Calculated properties

crystal; space group; method; ρ [g/cm³]; signed distance to the hull of all other phases (positive above) [meV atom⁻¹]; atomisation energy per atom [eV per atom]; electronic density of states at the Fermi level N(E_F) [per eV per atom]
cubic Sc6CuS8; Fm-3m, no. 225; r2SCAN+rVV10; 3.57; 120; 5.56; 0.19